Crystal, Space group, Case, Theory, Result
Pt3AgGa2, P4/mmm, "(110) surface plane, thickness t = 4.0 Å", TASK, workfunction 4.36 eV
SrIn2SnO6, R3, "neutral In vacancy (site 2 of 2), cell size N_atoms = 40", r²SCAN, mean outward relaxation of the nearest neighbours around the defect 0.100 Å; largest displacement of a host atom 0.409 Å